{"compound": "NaGdRe₄O₁₆·4H₂O", "space_group": "P4̄n2, tetragonal", "method": "r²SCAN", "electron DOS mass m_de [m_0]": 16, "conduction band effective density of states N_c at 300 K [cm^-3]": 1.6e+21, "separation between the lowest conduction band and the next one of the same spin [eV]": 0.00, "absolute energy difference between the majority- and minority-spin conduction band edges [eV]": 0.01, "valence-band hole effective mass [m_0]": 22, "m_dh* [m_0]": 14}
{"compound": "(C₆H₈N₄)Cl₂", "space_group": "C2/m, monoclinic", "method": "r2SCAN+rVV10", "electron DOS mass m_de [m_0]": 2.3, "conduction band effective density of states N_c at 300 K [cm^-3]": 9e+19, "CB1–CB2 separation [eV]": 2.49, "valence-band hole effective mass [m_0]": 5.8, "m_dh* [m_0]": 11, "effective DOS N_v (T = 300 K) [cm^-3]": 9.1e+20}